Crystal & Symmetry & System & Theory & Remark & Result \\
\hline
SrMg2PtGe & I4mm & - & r²SCAN & - & average volume per atom 22.5 Å^3/atom \\
WSTe & R3m & under biaxial strain of -1% in the (0001) plane & r²SCAN+D3(BJ) & without LO-TO splitting & highest optical phonon frequency at Γ 410 cm⁻¹ \\
Ga3Al2N4P & R3m & - & r²SCAN & - & average volume per atom 12.5 Å^3/atom \\
Ge2N2O & Cmc21 & - & r²SCAN & - & E_form -0.66 eV/atom \\
Sc2TiN3 & Immm & - & rMS-RPBEl & - & E_form -1.74 eV/atom \\
NaAg3SnSe4 & P-43m & - & HISS & - & calculated direct gap E_g,dir 1.597 eV \\
SnSi3 & Imm2 & -0.8% uniaxial strain along [001] & M08-HX & - & calculated VBM–CBM gap 2.55 eV \\
CsK2Cu3As2 & R-3m & - & PET-OMat-S (machine-learned potential) & - & Debye characteristic temperature from elastic data 178.3 K \\
MnOsAl & P4/nmm & -1% strain applied along the [100] axis & HLE17 & - & electronic DOS in a window of about ±0.2 eV centered on the Fermi energy 0.986 states/eV per atom \\
Na2LiSb & F-43m & - & GGA-PBEsol & doubtful & static dielectric constant κ 19.4 \\
ordered PtSe0.5S0.5 & Fmmm & -2.25% strain along the [100] axis, no transverse cell relaxation & GGA-PBEsol & without LO-TO splitting & highest optical phonon frequency at Γ 412 cm⁻¹ \\
La2GeSi & Pmc21 & - & r²SCAN+SOC & - & electronic DOS in a window of about ±0.2 eV centered on the Fermi energy 0.797 states/eV per atom \\
TiFeNiAl & F-43m & under biaxial strain of +1.5% in the (001) plane & PET-OMat-S (machine-learned potential) & - & min. optical phonon freq. at Γ (imag. as negative) 197.4 cm⁻¹ \\
BeNaAgSiSe4 & I-4 & -0.8% strain applied along the [110] axis & r²SCAN & without LO-TO splitting & highest optical phonon frequency at Γ 489 cm⁻¹ \\
HfZrSnN & P-6m2 & - & MACE-MPA-0 (machine-learned potential) & - & min. optical phonon freq. at Γ (imag. as negative) 55.51 cm⁻¹ \\
TaRuRhAl & I-4m2 & - & r²SCAN & - & density 11.64 g/cm^3; mean nearest-neighbor separation 2.681 Å; cell parameter a 4.191 Å; c lattice constant 6.688 Å; average nearest-neighbor distance at the 12-coordinate Ru site 2.775 Å \\